Simulation summary

formula; system; theory; remark; transition level above valence band of 4H-SiC (+3/+2) [eV]; transition level below conduction band of 4H-SiC (+3/+2) [eV]; transition level above valence band of amorphous SiO2 (+3/+2) [eV]; transition level below conduction band of amorphous SiO2 (+3/+2) [eV]
Si occupying one C site near the interface between (1-100)-oriented 4H-SiC and its SiO₂ overlayer; 2.1 Å into the 4H-SiC from interface 2, at a site bonded to 4 Si; HSE06; "one site in one model; one charge is only metastable; includes a wider rearrangement of the stack; its depth differs with its charge; this method missed its lab check"; -0.08; 3.21; 2.42; 5.06